Computed values

compound  symmetry  case  functional  result
orthorhombic FeNiB2  No. 31  ε_biax = +1.2% in the (001) plane  PBE  lattice constant a 3.109 Å; lattice constant b 5.263 Å; lattice constant c 3.926 Å; density 7.039 g/cm³; mean distance to the nearest neighbour 1.969 Å; shortest distance from Fe to its first shell of neighbours 2.042 Å
rhombohedral lithium nickel phosphate  No. 148  -  PBE  lattice constant a 4.830 Å; lattice constant c 23.45 Å; density 3.378 g/cm³; mean distance to the nearest neighbour 1.664 Å